Computed values

GFN1-xTB (tight binding) gives SnSi3 (R3m) (+1% uniaxial strain along [11-20]) a min. optical phonon freq. at Γ (imag. as negative) of 56.74 cm^-1.
PET-OMat-S (machine-learned potential) predicts that ZnCo6P4 (P-6m2) has a min. optical phonon freq. at Γ (imag. as negative) of 104.6 cm^-1.
GFN1-xTB (tight binding) gives TaW₃S₇Se (P3m1) a min. optical phonon freq. at Γ (imag. as negative) of 11.06 cm^-1.
PET-MAD-S 1.6 (machine-learned potential) gives ZrNbTi₂Si₄ (Pmm2) a min. optical phonon freq. at Γ (imag. as negative) of -59.03 cm^-1.
PET-OMat-S (machine-learned potential) predicts that TiO2 (P3221) has a min. optical phonon freq. at Γ (imag. as negative) of 33.03 cm^-1.
r²SCAN predicts that SnCN₂ (R-3m) has a min. optical phonon freq. at Γ (imag. as negative) of -77.60 cm^-1.
GGA-PBE predicts that delta′-NbN (P6₃/mmc) (+1% biaxial strain parallel to (0001)) has a min. optical phonon freq. at Γ (imag. as negative) of 157.0 cm^-1.
EAM (force field) gives PtNiCu₂ (C2/m) a min. optical phonon freq. at Γ (imag. as negative) of 97.17 cm^-1.
PET-MAD-S 1.6 (machine-learned potential) gives CaSrSn2Se6 (Imm2) a min. optical phonon freq. at Γ (imag. as negative) of -65.46 cm^-1.
LDA gives CaF2-type CoSi₂ (+1.6% biaxial strain parallel to (110)) a min. optical phonon freq. at Γ (imag. as negative) of 327.2 cm^-1.
PET-OMat-S (machine-learned potential) gives WMo3Ag2Pt2 (Pmm2) a min. optical phonon freq. at Γ (imag. as negative) of 55.96 cm^-1.
GGA-PBE predicts that GaCu₃ (Pm-3m) has a min. optical phonon freq. at Γ (imag. as negative) of 142.4 cm^-1.